the gas-phase ligand exchange Rh(acac)(cod) + AlCl3 → Rh(cod)Cl + Al(acac)Cl2 (acac: acetylacetonate, cod: 1,5-cyclooctadiene) was studied in r²SCAN-D4//ωB97X-D3(BJ) (remark: not checked against measurements; a lower saddle may exist; a far lower saddle may exist), where its 298 K enthalpy of the transition structure for elementary step 1 of 2 on the singlet PES relative to infinitely separated reactants equals -34.1 kJ/mol.
Within LDA on rescaled PBEsol geometries, Pt(223) (Fm-3m) (non-reconstructed, misoriented from the (111) plane) (remark: not checked against measurements) is found to have a workfunction of 5.97 eV. As measured, Pt (Fm-3m) has a work function of 5.3 eV (electrode metal).
Within r²SCAN on HSE06 geometries, a pair made of an Ag-on-Zn substitution and a Sn-on-Zn substitution in ZnO (charge +2, spin 1/2, about C1 symmetry, nucleus: Zn with 4 O at 1.94 to 2.00 Å, 3.05 Å from the atom with the most spin) (remark: the isotropic part lacks core polarization) is found to have an isotropic hyperfine coupling constant of ⁶⁷Zn of -10.5 MHz and a ⁶⁷Zn anisotropic hyperfine constant b (A∥ = a + 2b) of -1.90 MHz.
Within r²SCAN ΔSCF, a hydroxyl's O at interstitial H (charge -1; with two electrons trapped on metals) in non-crystalline In–Ga–Zn oxide with [In]:[Ga]:[Zn] = 1:3:2 (remark: a learned potential made the glass; without the cell's charged background, about 0.2 eV higher per unit of positive charge; some sites may ionize in a larger cell; some sites include a lasting rearrangement of the glass; most sites are probably less stable than at charge +1) is found to have a mean O 1s core-level binding-energy shift over 33 sites (relative to the O mean in the defect-free film) of 0.87 eV, an O 1s binding energy minus its mean over O atoms in the defect-free film, lowest of 33 sites of -0.20 eV, a shift in O 1s core-electron binding energy (ΔCEBE) from the O average of the film without defects, maximum of 33 sites of 1.88 eV, an average O 1s BE shift for the 8 sites with 1 Ga and 1 Zn nearest neighbors (vs. the O mean in the defect-free film) of 1.02 eV, a mean O 1s core-level binding-energy shift over the 7 sites bonded to 1 In, 1 Ga and 1 Zn (relative to the O mean in the defect-free film) of 0.78 eV and an average O 1s BE shift for the 4 sites with 1 In and 1 Zn nearest neighbors (vs. the O mean in the defect-free film) of 0.40 eV.
The removal of one surface atom as WBr5(g) on W(110) slab, initially bare, with Br surface coverage of 14.2 atoms per square nanometre (cell area 0.85 nm²) was studied in r²SCAN+rVV10 (remark: not checked against measurements; a rebuilt layer, which a real surface needn't reach; an upper bound), where its removal energy at the easiest site found, with any ligands taken from the surface equals 0.37 eV.
A pair made of a Si-on-Hf antisite and a Si-on-Hf antisite in hafnon (HfSiO4) (charge -1, spin 1/2, about C1 symmetry, nucleus: O with 2 Si at 1.66 to 1.67 Å and 1 Hf at 2.31 Å, 1.67 Å from the atom with the most spin) was studied in DFT-HSE06 (remark: this charge is never the stable one), where its ¹⁷O Fermi contact term equals -37.6 MHz, its anisotropic part b of the ¹⁷O hyperfine interaction (A∥ = a_iso + 2b) equals -6.30 MHz, its ¹⁷O quadrupolar coupling constant CQ equals -4.84 MHz, its asymmetry parameter of the electric-field-gradient (EFG) tensor equals 0.53, its Voronoi spin population of the atom equals 0.037 electrons and its atomic s spin population ρs (PAW sphere) equals 0.004 electrons.
Within PBEsol ΔSCF on r²SCAN+rVV10 geometries, a C atom (bonded to O and 2 C, and to Ge of the surface) of intact adsorbed acetone on clean Ge(100)-p(2×2) surface with asymmetric dimers (surface concentration Γ = 0.78 nm⁻²) (remark: not checked against measurements) is found to have a core-level C 1s binding-energy shift (relative to C bonded to O and 2 C in gaseous acetone) of -3.69 eV.
An ordered monolayer of the sulfonic acid C18H38O3S (R-SO3H → RSO3* + H*, R = octadecyl, H* on a surface anion) on uncoated rutile-phase TiO2(110) was studied in BEEF-vdW on rev-vdW-DF2 geometries (remark: not checked against measurements; sensitive to the slab's thickness; a small difference, which magnifies errors), where its ΔE per added molecule (2.61 → 3.49 molecules/nm², ΔE < 0 favorable) equals -2.1 eV.